First-principles data

Formula, Symmetry, Case, Theory, Remark, Isotropic ²⁹Si hyperfine coupling a [MHz], Axial ²⁹Si hyperfine coupling b (A∥ = a + 2b) [MHz]
3C-SiC, F-43m, "Cu on Si's site, 3C polytype, charge +1, spin 1, about C3v symmetry, nucleus: Si with 4 C at 1.88 to 1.89 Å, 3.06 Å from the atom with the most spin, mean of 3 alike", DD-PBE0 on HSE06 geometries, the isotropic part lacks core polarization, 7.82, 0.15